r2SCAN+rVV10 predicts that In2SnSe4 (Fddd) has a net magnetic moment μ of 0.0 Bohr magnetons per atom.
rev-vdW-DF2 gives orthorhombic strontium tin oxide SrSnO2 (Pmmn) a net magnetic moment μ of 0.0 Bohr magnetons per atom.